Computed values

The neutral V_Al defect (site 2 of 2) in Al₂BeTe₄ (I4̄, tetragonal) (35-atom supercell) was studied in AM05, where its calculated widest gap near the Fermi level equals 1.013 eV and its calculated gap between filled and empty levels equals 0.000 eV.
Within r2SCAN meta-GGA, the (100) surface of SnGeTe2 (Fdd2) (10.8 Å film) is found to have a surface energy of 0.37 J/m2.
Within SG4, the (10-10) surface of CoNiAs (P-62m) (10.4 Å film) (remark: doubtful: it includes the strain energy of another functional's geometry) is found to have a surface energy of 1.75 J/m2.
Within GAM, the neutral In_Zn defect in InZnAg (P3m1, trigonal) (27-atom supercell, referenced to the pure elements) (remark: doubtful: it includes the strain energy of another functional's geometry) is found to have a formation energy of 0.32 eV.
the BiCuSF₂(110) surface (Cmcm, orthorhombic) (film thickness 14.7 Å) was studied in r²SCAN+SOC, where its calculated smallest direct gap equals 2.069 eV.
A (010) film of InTi₅ (thickness ~12 Å, Zr replacing the outermost Ti atoms) was studied in DFT (PBEsol), where its density of states within about 0.2 eV of the Fermi level equals 1.165 states/eV per atom, its spin polarisation near the Fermi level equals -0.79 % and its largest spin moment on one atom equals 0.089 μB.
Within WC, a (010) film of SrWO₄ (strontium tungsten oxide) (~12 Å thick, indexed on the ordered crystal's axes, outermost O replaced by S) is found to have an ionization potential of 6.26 eV.
A neutral O vacancy (site 1 of 10) in Ta3NbO10 (P1) (28-atom cell, from the pure elements) was studied in DFT (PBEsol), where its formation energy equals 6.39 eV.
A sheet of ScSe2 (P-1) (1 layer) was studied in rVV10, where its cleavage energy equals 0.46 J/m2.
Within BEEF-vdW, the Fe_Co defect in Al₃Ag₄Co (Pmm2, orthorhombic) (on 1 of 4 sublattice sites) is found to have a density of states within about 0.4 eV of the Fermi level of 0.455 states/eV per atom, a spin polarisation near the Fermi level of -19.07 %, a net spin moment of the cell of 3.451 μB and a largest spin moment on one atom of 2.327 μB.
CaNi4Sn6 (I-42m) was studied in r²SCAN-L, where its density of states within about 0.4 eV of the Fermi level equals 0.531 states/eV per atom.
Within r²SCAN+SOC, the neutral V_Ti defect in Al₅Rh₄Ti (P4/mmm, tetragonal) (40-atom supercell) is found to have a density of states within about 0.4 eV of the Fermi level of 0.368 states/eV per atom.
Within PET-OMAD-S (machine-learned potential), the neutral V_Sn defect in a sheet of SnTeS₄ (36-atom supercell, referenced to the pure elements) (remark: doubtful) is found to have a formation energy of 5.17 eV.
The (010) surface of Ba2In2Bi2P (C2/m) (4.3 Å film) was studied in HISS (remark: doubtful: it includes the strain energy of another functional's geometry), where its surface energy equals 0.50 J/m2.
Within HSE06 hybrid DFT, Sb substituting for Te (10-fold site) in La2STe2 (Cmc21) (1 in 12) is found to have a calculated widest gap near the Fermi level of 0.968 eV, a calculated gap between filled and empty levels of 0.968 eV, a net spin moment of the cell of 1 μB and a largest spin moment on one atom of 0.461 μB.
Within DFT (PBEsol), MgCuAgI4 (I-4) is found to have a static dielectric constant of 6.3.
Within DFT (PBEsol), the VNaCs₂O₄(010) surface (P2₁/m, monoclinic) (film thickness 15.3 Å) is found to have a surface energy of 0.34 J/m2.
Within DFT (PBEsol), AlCu₆Y₂ (P3̄m1, trigonal) is found to have a formation energy of -0.24 eV/atom.
Within GAM, the neutral V_Br defect (next to 1 Ca and 2 Pb) in a sheet of PbCa₂Br₆ (27-atom supercell) (remark: doubtful) is found to have an electron affinity of 4.24 eV.
Within SOGGA, GaCr₃Mg₂S₈ (R3̄m, rhombohedral) (remark: not the ground state) is found to have a largest spin moment on one atom of 2.892 μB.
Within HSE06 hybrid DFT, the (010) surface of LiLa2SbO6 (P21/c) (5.7 Å film) is found to have a calculated band gap of 3.91 eV.
the SnCd₂S₂Se(112̄0) surface (P3m1, trigonal) (film thickness 9.9 Å) was studied in r²SCAN+D3(BJ), where its electron affinity equals 4.17 eV.
the CuTi₄Si₄(010) surface (C2/m, monoclinic) (film thickness 3.6 Å) was studied in HSE06 hybrid DFT, where its work function equals 3.97 eV.
Within revTPSS, Ba2HfMoO6 (Fm-3m) is found to have a density of states within about 0.4 eV of the Fermi level of 0.302 states/eV per atom, a spin polarisation near the Fermi level of 78.64 % and a largest spin moment on one atom of 1.534 μB.